Simulation summary

Within r²SCAN+rVV10, GaN(10-10) with each uppermost Ga singly capped by F and each uppermost N by H, at 8.1 adsorbed HF per nm² (0.99 nm² surface cell) (remark: a rebuilt layer, which a real surface needn't reach; from a provisional projection) is found to have a back-bond strength as mean ICOHP before modification, Ga–N bonds that stay intact at surface Ga bonding to 1 added F of -5.58 eV and a mean ICOHP per intact Ga–N back bond in the modified surface, surface Ga carrying 1 added F of -5.21 eV.